Within optB88-vdW, a neutral Pt vacancy (VPt) (site 2 of 4) in Pt4SSe2Te5 (space group #156) (calculated in a cell of 36 atoms) (remark: doubtful: the average over energy may be far from the value at the Fermi level itself, and can even change the other way) is found to have a density of states within about 0.4 eV of the Fermi energy of 0.361 states/eV per atom.
Within LDA, BaPd2P4 (space group I4/mmm) is found to have a density of states within about 0.4 eV of the Fermi energy of 0.300 states/eV per atom.
Within LDA, Y2CoNiSn intermetallic (space group #6) is found to have a density of states within about 0.4 eV of the Fermi energy of 0.883 states/eV per atom.
A neutral Ta-on-Hf antisite (next to 6 Te) in Hf2TaSe3Te3 (space group P3m1) (36-atom cell) was studied in HSE06+D3(BJ), where its density of states within about 0.4 eV of the Fermi energy equals 0.313 states/eV per atom.
Within HISS, Ti substituting for In in PdIn (space group Pm-3m) (25% Ti) is found to have a density of states within about 0.4 eV of the Fermi energy of 0.405 states/eV per atom, a spin polarization near EF of 21.03 %, a M_tot per cell of 2.213 μ_B and a maximum site-projected spin moment of 1.655 μ_B.
Neutral interstitial Pd (Pd_i) in SrPd2SiAs (space group #107) (calculated in a cell of 25 atoms) was studied in optPBE-vdW, where its density of states within about 0.4 eV of the Fermi energy equals 0.460 states/eV per atom.
Within r2SCAN, P incorporated on the Se sublattice (PSe) (3-fold site) in a sheet of PtTa2S2Se4 (dopant: P, 8.33%) is found to have a density of states within about 0.4 eV of the Fermi energy of 0.157 states/eV per atom.
Within AM05, a neutral O interstitial (O_i) in V6Ge2P (space group #157) (calculated in a cell of 27 atoms) is found to have a density of states within about 0.4 eV of the Fermi energy of 0.783 states/eV per atom.
Within PBEsol, a neutral vanadium vacancy (Vac_V) in vanadium iridium oxide VIrO5 (space group #15) (calculated in a cell of 28 atoms) is found to have a density of states within about 0.4 eV of the Fermi energy of 0.443 states/eV per atom, a spin polarization near EF of 17.12 %, a M_tot per cell of 2.908 μ_B and a maximum site-projected spin moment of 0.629 μ_B.
A neutral Au vacancy (VAu) (12-fold site) in LaAu9Zn3 intermetallic (space group #2) (calculated in a cell of 26 atoms) was studied in PBEsol, where its density of states within about 0.4 eV of the Fermi energy equals 0.353 states/eV per atom.
LaMnIn5 intermetallic (space group #123) was studied in rMS-RPBEl, where its density of states within about 0.4 eV of the Fermi energy equals 0.526 states/eV per atom, its spin polarization near EF equals -19.35 % and its maximum site-projected spin moment equals 3.397 μ_B.
Within HISS, Sb incorporated on the Nb sublattice (SbNb) (site 3 of 4) in Ta3Nb4CN6 (space group #107) (dopant: Sb, 25%) is found to have a density of states within about 0.4 eV of the Fermi energy of 0.323 states/eV per atom.
Within LDA, the cobalt silicide Co8Si (space group #139) is found to have a density of states within about 0.4 eV of the Fermi energy of 1.248 states/eV per atom, a spin polarization near EF of -43.53 % and a maximum site-projected spin moment of 1.390 μ_B.
Ti2Co3NiSi2Ge2 (space group #5) was studied in LDA, where its density of states within about 0.4 eV of the Fermi energy equals 0.773 states/eV per atom.
Within TM, Mg2RuIn (space group Cmcm) is found to have a density of states within about 0.4 eV of the Fermi energy of 0.567 states/eV per atom.
Zr5NbBC4 (space group #12) was studied in HSE03, where its density of states within about 0.4 eV of the Fermi energy equals 0.269 states/eV per atom and its energy relative to the composition-weighted average of Zr5NbC5 and Zr5NbB5 in their C2/m forms equals -26.84 meV atom⁻¹.
Zn substituting for Au (site 6 of 7) in Au13Cu2 (space group P-1) (1 in 26) was studied in r2SCAN, where its density of states within about 0.4 eV of the Fermi energy equals 0.269 states/eV per atom.
Ga incorporated on the Sn sublattice (GaSn) in Ag6InSn intermetallic (space group #187) (1-in-6 replacement) was studied in optPBE-vdW, where its density of states within about 0.4 eV of the Fermi energy equals 0.306 states/eV per atom.
Within PBEsol, TaTi7Ru6Cu2 (space group Pmmm) (middle pair) is found to have a density of states within about 0.4 eV of the Fermi energy of 0.556 states/eV per atom and an E(pair) − E(isolated defects) of 0.003 eV.
A neutral C vacancy (VC) in Hf4CN3 (space group #123) (calculated in a cell of 32 atoms) was studied in HSEsol, where its density of states within about 0.4 eV of the Fermi energy equals 0.238 states/eV per atom.
A neutral Cu vacancy (next to 3 Ca, 3 Cu and 4 Ga) in Ca3Cu8Ga3 (space group P-1) (28-atom cell) was studied in r2SCAN+rVV10, where its density of states within about 0.4 eV of the Fermi energy equals 0.413 states/eV per atom.
Within HSE06, W incorporated on the Ti sublattice (WTi) in titanium iron carbide TiFe3C (space group #221) (1-in-8 replacement) is found to have a density of states within about 0.4 eV of the Fermi energy of 0.257 states/eV per atom.
Within HSE06, a neutral Cu antisite on the Au site (CuAu) (12-fold site) in Au8CuSn2 intermetallic (space group #71) (calculated in a cell of 33 atoms) is found to have a density of states within about 0.4 eV of the Fermi energy of 0.246 states/eV per atom.
L12 PtCu3 was studied in HSE12s, where its density of states within about 0.4 eV of the Fermi energy equals 0.241 states/eV per atom.